## the first intermediate in the aqueous oxidation of the Al-N bond of AlCl2(H2O)-NH2 (a cluster model of AlN) by Br2, 3 further explicit waters, etchant at 1 mol/L, multistep oxidation; at this point: with the bond whole and no new group other than water on the metal
ωB97M-V/SMD//B3LYP-D4 results
Wiberg bond order between the central Al and the leaving N: 0.38
partial charge on the central Al from IAO population analysis: 1.19 e
intrinsic atomic orbital (IAO) charge of the departing nitrogen: -0.75 e